First-principles data

Compound & Method & E − E(Immm) [meV/atom] \\
\hline
γ-N & r²SCAN+D3(BJ) & -2.45 \\